Compound & Symmetry & Functional & Shear modulus μ [GPa] & Tensile modulus [GPa] & experiment \\
\hline
BeCdS2 & I-42d & r²SCAN & 35 & 91 & - \\
wurtzite SiC & - & r²SCAN & 201 & 466 & SiC (phase not stated): shear modulus = 169 GPa (296 K, listed among synthetic fibers), Young's modulus = 410 GPa (ceramic, 293 K) \\